crystal & space group & method & mean distance from Zr to its 6 nearest neighbours [Å] & mean distance from Hf to its 6 nearest neighbours [Å] \\
\hline
HfZrTi2O8 & Pm & DFT (PBE) & 2.099 & 2.082 \\